Computed values

adsorbate-free Mo(110), C atom (bonded to 2 H and 2 C) of intact adsorbed Si(nPr)(OMe)3, coverage 0.65 per nm² by r2SCAN ΔSCF on r2SCAN+rVV10 geometries (remark: its lab check passed, but had no case like this; at best metastable, as a reacted form is lower; the hole is probably overscreened in this small cell; a charge-transfer final state, so the main line may lie higher) => core-level C 1s binding energy (from the Fermi level, calibrated to one measured line) 286.62 eV
a Ga dangling bond (backed by three N) near the interface of Al2SiO5 on GaN(0001), 0.9 Å into the GaN from interface 1, the Ga face, (0001), of GaN against Al2SiO5, total charge 0, reaction: among the atoms of Ga• + H2, a step that breaks H-H and forms Ga-H by r2SCAN meta-GGA (remark: one path at one site in one model; a more direct path may be much lower; not checked against measurements) => energy of the transition state relative to the neutral dangling bond alone and H2 in the gas 1.64 eV
amorphous In-Ga-O with In:Ga = 1:2, Ga atom (bonded to 4 O; 3.12 Å from the defect) at an O vacancy holding one H (charge -1; as H on metal; the missing O was bonded to 2 In and 1 Ga; nearest metals In at 1.6 Å, Ga at 1.8 Å, In at 2.5 Å, Ga at 3.1 Å and Ga at 3.3 Å) by r2SCAN meta-GGA (remark: not checked against measurements; a learned potential made the glass; metals trap two of the electrons, and in HSE06 such forms are almost never as stable as charge +1; without the cell's charged background, about 0.2 eV higher per unit of positive charge; with the core hole its sign may differ) => initial-state Ga 1s binding-energy shift (relative to its element's mean in the defect-free film) -0.12 eV, initial-state Ga 1s binding-energy shift (relative to the same atom without the defect) 0.03 eV
amorphous In-Ga-Zn-O (In:Ga:Zn = 2:3:1), O atom (bonded to 2 Ga and 1 Zn at 1.81 to 1.93 Å), defect-free, quenched sample 7 by LAK on r2SCAN geometries (remark: such values missed their lab check; a learned potential made the glass) => quadrupole coupling C_Q of ¹⁷O 4.25 MHz